Formula; Symmetry; Method; Remark; Result
ordered Ga0.2Al0.8Sb; Imm2; r²SCAN+rVV10; -; "bulk over shear modulus 1.75; longitudinal sound speed 4.73 km/s; transverse sound speed 2.70 km/s; mean sound speed 3.00 km/s; Debye temperature 290 K; minimum lattice thermal conductivity 0.60 W/(m K)"
Ba5Os3O15Cl; P6_3cm; DFT-r2SCAN; -; "electrons per atom (filled shells, O 2p) 4.9; band centre from the valence band top (filled shells, O 2p) -3.91 eV"
BiCu3O6; Cmmm; DFT-r2SCAN; -; computed whole band gap of the insulating spin 0.53 eV
Ba2SrAl2Sn2; Immm; DFT-r2SCAN; -; "interband ε2 (0.5 eV) 4.9; interband ε2 (0.75 eV) 7.5; interband ε2 (1 eV) 12; interband ε2 (1.25 eV) 11; interband ε2 (1.5 eV) 12; interband ε2 (2 eV) 15"
Mg2Ag2Al; C2/c; DFT-r2SCAN; -; "unscreened plasma energy of free electrons 6.43 eV; least unscreened plasma energy over polarisations 5.88 eV; lowest plasmon 11.57 eV; plasmonic quality −ε1/ε2 at 633 nm 0.28; sunlight absorbed by an opaque piece 29 %; daylight through a 10 nm film 14 %"
YUS3; Pnma; DFT-HSE06; -; computed band gap 0.35 eV
Ba2Sb2O2Se3; C2/m; r²SCAN+rVV10; -; "elastic constant (C11) 62.6 GPa; elastic constant (C12) 36.0 GPa; elastic constant (C13) 24.6 GPa; elastic constant (C22) 93.2 GPa; elastic constant (C23) 17.3 GPa; elastic constant (C33) 75.7 GPa"
TiV6Cr2; C2/m; DFT-r2SCAN; -; "quadrupole coupling size (Cr) 3.30 MHz; highest NQR line (Cr) 1.89 MHz"
ordered Cd0.5Zn0.5O; Pc; r²SCAN shifted to the HSE06 gap; -; "refractive index at 589 nm (at 17° from a) 2.24; refractive index at 589 nm (along b) 2.35; refractive index at 589 nm (at 18° from c) 2.46"
Ba3Cr2H12; P-3m1; DFT-r2SCAN; -; "nearest neighbours (Cr–H) 1.72 Å; nearest neighbours (Ba–H) 2.68 Å"
UH2I2Cl2; C2/m; r²SCAN+rVV10; -; "sizes of spin moments (with spin-orbit coupling, U) 1.74 μB; net spin moment (with spin-orbit coupling) 1.89 μB per formula unit"
Pd2Pt4Bi; C2/m; DFT-r2SCAN; -; "electrons per atom (filled shells, Bi 6p) 3.0; band centre from the Fermi level (filled shells, Bi 6p) -4.75 eV"
Na3MnTi2S6; P-1; r²SCAN shifted to the HSE06 gap; -; "computed onset above band gap 0.21 eV; onset of direct absorption at 10 per μm 1.61 eV; direct absorption at 589 nm 22 per μm; efficiency of an ideal solar cell 0.5 μm thick by direct absorption 28.1 %"
Sr2ScGeS5; Cmc2_1; DFT-r2SCAN; -; "plasma frequency 2.20 eV; rms Fermi velocity 8.58 ×10⁵ m/s; resistivity times mean free path 94.8 ×10⁻¹⁶ Ω m²; lowest plasma frequency 0.10 eV; highest plasma frequency 3.80 eV; resistivity times mean free path along best axis 32.3 ×10⁻¹⁶ Ω m²"
Ni3Ge4; C2/m; DFT-r2SCAN; -; "elastic constant (C44) 77.6 GPa; elastic constant (C55) 49.9 GPa; elastic constant (C66) 60.7 GPa; elastic constant (C15) -47.5 GPa; elastic constant (C25) 13.5 GPa; elastic constant (C35) -15.2 GPa"
LiLa4NiO8; Cmmm; r²SCAN+U; -; "electrons per atom (filled shells, La 5d) 1.2; band centre from the valence band top (filled shells, La 5d) -2.35 eV; electrons per atom (filled shells, La 4f) 0.2; band centre from the valence band top (filled shells, La 4f) -1.52 eV; electrons per atom (filled shells, Ni 3d) 8.0; band centre from the valence band top (filled shells, Ni 3d) -3.29 eV"
YbZr4S8; R-3m; DFT-r2SCAN; -; "reflectance (450 nm) 35 %; reflectance (550 nm) 23 %; reflectance (633 nm) 15 %; reflectance (650 nm) 14 %"
C11H9AuCl3N; P-1; r²SCAN+rVV10 shifted to the HSE06 gap; -; "computed onset above band gap 0.00 eV; onset of direct absorption at 10 per μm 4.13 eV; direct absorption at 589 nm 0.00 per μm; efficiency of an ideal solar cell 0.5 μm thick by direct absorption 8.6 %"
CaMg12; I4/mmm; DFT-r2SCAN; -; "unscreened plasma energy of free electrons 4.86 eV; least unscreened plasma energy over polarisations 4.55 eV; lowest plasmon 10.53 eV; plasmonic quality −ε1/ε2 at 633 nm 2.1; sunlight absorbed by an opaque piece 15 %; daylight through a 10 nm film 25 %"
Mg2AuGa8; P4/mmm; DFT-r2SCAN; -; "colour CIELAB (L*) 93; colour CIELAB (a*) 0.00; colour CIELAB (b*) -1; colour CIELAB (C*) 1"
Fe2AlB2; P4/mbm; DFT-r2SCAN; -; "mean Bader charge (Fe) -0.04 e; mean Bader charge (Al) 2.23 e; mean Bader charge (B) -1.07 e"
Ag3InCl2F6; C2/m; DFT-HSE06; -; computed least direct gap 0.67 eV
VZn2In; P4/mmm; DFT-r2SCAN; -; net magnetic moment 0.00 μB per atom
Fe6CoRh; P4/mmm; DFT-r2SCAN; metallic, and in good metals electrons carry most of the heat; "bulk over shear modulus 2.17; longitudinal sound speed 6.13 km/s; transverse sound speed 3.28 km/s; mean sound speed 3.66 km/s; Debye temperature 475 K; minimum lattice thermal conductivity 1.3 W/(m K)"